aqueous conversion of [CoF2(H2O)4] (octahedral, quartet) to [CoF2(H2O)3] (trigonal bipyramidal, quartet), reaction balanced with liquid water; LC-ωPBE-D3(BJ)/SMD//B3LYP-D4 with no outer waters (remark: not checked against measurements); standard-state Gibbs free energy change (25 °C) -3.8 kJ/mol